Calculated properties

formula & space group & case & functional & Bader charge on Gd for defect charge state q = 0 [e] \\
\hline
GaAl$_7$N$_8$ & Cm, No. 8 & Gd$_{\mathrm{Al}}$, chemically ordered alloy, 2a site, 4 N neighbors, mean bond length 1.90 Å & DFT (r2SCAN) & 1.87 \\